Calculated properties

When a neutral Ni monovacancy (VNi) (site 4 of 4) in orthorhombic FePtPd₂Ni₄ [Pmm2, orthorhombic] (biaxial ε_∥ = -0.5% on (010) ≡ {100}_tet, 32 atoms/cell, μ_i from the pure elements) is calculated with PBEsol, the formation energy E_f is 1.6 eV.
When P on the Ge site (PGe) in zinc-blende SiGe (sublattice concentration 1/16) is calculated with PBEsol, the cell parameter a is 5.535 Å, the average distance from the dopant site to its 4 nearest neighbors is 2.342 Å and the per-atom volume change ΔV/V_0 is -1.173 %.
We ran rev-vdW-DF2 on monoclinic HfSSe [P2₁/m, monoclinic] and found that its hole effective mass (harmonic mean over directions) is 0.297 m₀.
When monoclinic AlGa₂B₃P₆ [Cm, monoclinic] is calculated with PET-MAD-S 1.6+D3(BJ) (machine-learned potential), the speed of sound (longitudinal, polycrystalline) is 7.934 km s⁻¹, the polycrystalline transverse sound velocity is 4.833 km s⁻¹ and the Debye temperature from elastic wave velocities is 636.6 K.
We ran PET-OMAD-S (machine-learned potential) on Ti on the Hf site (TiHf) in tetragonal HfZrN₂ [P4/mmm, tetragonal] (sublattice concentration 1/8) and found that its energy of substitution is 0.3 eV.
We ran PBE on a (110) thin film of gallium nitride (GaN) (slab thickness of about 8 Å) and found that its cell parameter a is 3.217 Å, its b is 4.549 Å, its mean NN distance is 1.922 Å and its out-of-plane distance between the outermost atoms is 6.503 Å.
When a 2D form of hexagonal WSeTe [P6₃mc, hexagonal] (1 monolayer) is calculated with HSE03 (remark: doubtful: the step to a band edge, which was taken from another method's bands, may not hold here), the calculated band gap is 1.7 eV.
We ran PET-MAD-S 1.6 (machine-learned potential) on trigonal Si₄Ge₃Sn [P3m1, trigonal] and found that its formation energy from the elements is 0.1 eV/atom.
When tetragonal Pb₄HfZr₃O₁₂ [I4mm, tetragonal] is calculated with SevenNet-0 (machine-learned potential), the volume is 15 A^3/atom.
We ran r2SCAN on Sn on the Sb site (SnSb) (next to 1 B) in monoclinic In₃B₂AlSb₆ [P2, monoclinic] (sublattice concentration 1/12) and found that its DOS near E_F (about ±0.4 eV) is 0.155 states/eV per atom.
We ran LDA on Cd on the Mg site (CdMg) (next to 2 Cu and 10 Mg) in orthorhombic Mg₆CuSb [Amm2, orthorhombic] (doped with 4.17% cadmium) and found that its DOS near E_F (about ±0.4 eV) is 0.345 states/eV per atom.
We ran PBE on La on the Sr site (LaSr) in matlockite-type SrFCl [P4/nmm, tetragonal] (sublattice concentration 1/8) (remark: doubtful) and found that its net spin magnetic moment per cell is 0.185 μ_B and its maximum site-projected spin moment is 0.085 μ_B.
When a (1 1 0)-oriented surface of tetragonal chromium monoboride (6.1 Å thick film) is calculated with PBEsol (remark: doubtful), the DOS near E_F (about ±0.2 eV) is 0.719 states/eV per atom.
When tetragonal Th₂SiGeO₈ [I4̄m2, tetragonal] is calculated with LDA, the formation energy from the elements is -3.5 eV/atom.
When a (1 0 0)-oriented surface of tetragonal Zr₄CAs₄ [I4/mmm, tetragonal] (7.0 Å thick film) is calculated with PBEsol, the E_surf is 0.8 J/m^2.
When As on the Ge site (AsGe) (next to 4 Pd and 5 Pt) in monoclinic PdPtGe [Cm, monoclinic] (sublattice concentration 1/9) is calculated with PET-OMat-S (machine-learned potential), the energy of substitution is 0.7 eV.